Simulation summary

Crystal, Space group, System, Theory, Remark, Result
SnGeSeTe, "Pm, monoclinic", +1.5% biaxial strain in the (001) plane, r2SCAN+rVV10, -, energy difference ΔE with respect to the unstrained lattice 2.549 meV atom⁻¹; mean in-plane normal stress in the tension-positive convention 1.025 GPa
ordered In0.2Ga0.8Sb, "Cm, monoclinic", -, MACE-MPA-0 (machine-learned potential), -, "polycrystalline shear modulus in the Voigt-Reuss-Hill approximation 23.73 GPa; E_Hill 60.97 GPa; VRH Poisson's ratio 0.284; empirically estimated Vickers hardness 3.584 GPa; longitudinal sound speed in the polycrystalline material 3.830 km s⁻¹; speed of sound (shear waves, polycrystal) 2.102 km s⁻¹"
MgLaPtIn3 intermetallic, "Pmma, orthorhombic", "-4.5% biaxial strain in the (001) plane, other dimensions held", DFT-r2SCAN, -, calculated E_gap 0.00 eV
UPd2Al3 intermetallic, "P6/mmm, hexagonal", -, DFT-r2SCAN, not the ground state, enthalpy of formation -0.73 eV/atom
La3CuPbS7, P63, -, SevenNet-0 (machine-learned potential), -, enthalpy of formation -1.45 eV/atom
strontium indium tin germanide (Sr3In2SnGe), "Imm2, orthorhombic", on the lattice of Sr3Al2SnGe, DFT-r2SCAN, -, average DOS within approximately ±0.2 eV of the Fermi level 0.263 states/eV per atom
Gd2C, R-3m, -2% uniaxial strain along [0001], DFT-HSE06, -, calculated E_gap 0.00 eV
Ti7W5 intermetallic, "Cmmm, orthorhombic", -, DFT-PBEsol, -, average DOS within approximately ±0.4 eV of the Fermi level 1.378 states/eV per atom